First-principles data

Si_Ta in TaSi2(10-12) (Si termination, depth 0.8 Å) (Si relaxes off the site) was studied in rev-vdW-DF2, where its vertical offset of Si above the highest atoms of the clean substrate equals -0.36 angstrom, its off-site relaxation distance of silicon equals 1.11 angstrom, its distance from the Si atom to its nearest Si neighbor equals 2.54 angstrom, its nearest-neighbor Si–Ta distance equals 2.63 angstrom, its net Bader charge of Si equals -0.04 e and its greatest distance moved by a host atom equals 1.13 angstrom.
a single Si dopant replacing a host atom 4.4 Å under the Ru(10-11) surface was studied in rev-vdW-DF2, where its vertical offset of Si above the highest atoms of the clean substrate equals -4.39 angstrom, its off-site relaxation distance of silicon equals 0.02 angstrom, its nearest-neighbor Si–Ru distance equals 2.64 angstrom, its net Bader charge of Si equals 0.39 e and its greatest distance moved by a host atom equals 0.03 angstrom.
Within rev-vdW-DF2, Si substituting for one Co atom at a depth of 4.1 Å in Al/Co-terminated CoAl(110) is found to have a vertical offset of Si above the highest atoms of the clean substrate of -4.02 angstrom, an off-site relaxation distance of silicon of 0.12 angstrom, a nearest-neighbor Si–Al distance of 2.53 angstrom, a nearest-neighbor Si–Co distance of 2.69 angstrom, a net Bader charge of Si of -1.40 e and a greatest distance moved by a host atom of 0.17 angstrom.
Si in place of one Ni atom 0.3 Å below the Ni/Si-terminated NiSi(111) surface (axes b < a < c) was studied in rev-vdW-DF2, where its vertical offset of Si above the highest atoms of the clean substrate equals 0.06 angstrom, its off-site relaxation distance of silicon equals 0.44 angstrom, its distance from the Si atom to its nearest Si neighbor equals 2.40 angstrom, its nearest-neighbor Si–Ni distance equals 2.58 angstrom, its net Bader charge of Si equals 0.01 e and its greatest distance moved by a host atom equals 0.41 angstrom.
Within rev-vdW-DF2, Si in place of one Ti atom in the top plane of the Si/Ti-terminated C54-TiSi2(131) surface (axes a < b < c) is found to have a vertical offset of Si above the highest atoms of the clean substrate of -0.38 angstrom, an off-site relaxation distance of silicon of 0.33 angstrom, a distance from the Si atom to its nearest Si neighbor of 2.54 angstrom, a nearest-neighbor Si–Ti distance of 2.82 angstrom, a net Bader charge of Si of -0.18 e and a greatest distance moved by a host atom of 0.29 angstrom.
Within rev-vdW-DF2, Si in place of one Al atom in the top plane of the Al-terminated RuAl(100) surface is found to have a vertical offset of Si above the highest atoms of the clean substrate of -0.19 angstrom, an off-site relaxation distance of silicon of 0.19 angstrom, a nearest-neighbor Si–Ru distance of 2.34 angstrom, a nearest-neighbor Si–Al distance of 2.68 angstrom, a net Bader charge of Si of 0.54 e and a greatest distance moved by a host atom of 0.05 angstrom.
Within rev-vdW-DF2, substitutional Si at a lattice site 1.9 Å below the ferromagnetic Co(0001) surface is found to have a vertical offset of Si above the highest atoms of the clean substrate of -1.97 angstrom, an off-site relaxation distance of silicon of 0.03 angstrom, a nearest-neighbor Si–Co distance of 2.44 angstrom, a net Bader charge of Si of 0.27 e, a change in the slab's magnetic moment of -3.6 μB and a greatest distance moved by a host atom of 0.02 angstrom.
subsurface interstitial Si under the Al/Ni-terminated NiAl(110) surface (1.4 Si atoms/nm², most stable site 2.15 to 4.3 Å deep) was studied in rev-vdW-DF2 (remark: metastable, as a structure with a displaced host atom lies over 1 eV lower), where its vertical offset of Si above the highest atoms of the clean substrate equals -4.31 angstrom, its nearest-neighbor Si–Ni distance equals 2.06 angstrom, its nearest-neighbor Si–Al distance equals 2.29 angstrom and its net Bader charge of Si equals -0.62 e.
Within rev-vdW-DF2, substitutional Si at a lattice site 4.0 Å below the ferromagnetic Ni(111) surface is found to have a vertical offset of Si above the highest atoms of the clean substrate of -4.00 angstrom, an off-site relaxation distance of silicon of 0.01 angstrom, a nearest-neighbor Si–Ni distance of 2.46 angstrom, a net Bader charge of Si of 0.47 e, a change in the slab's magnetic moment of -2.6 μB and a greatest distance moved by a host atom of 0.02 angstrom.
Si-substituted Pd(100) (one host atom replaced in the top layer) was studied in rev-vdW-DF2, where its vertical offset of Si above the highest atoms of the clean substrate equals -0.36 angstrom, its off-site relaxation distance of silicon equals 0.36 angstrom, its nearest-neighbor Si–Pd distance equals 2.49 angstrom, its net Bader charge of Si equals 0.87 e and its greatest distance moved by a host atom equals 0.33 angstrom.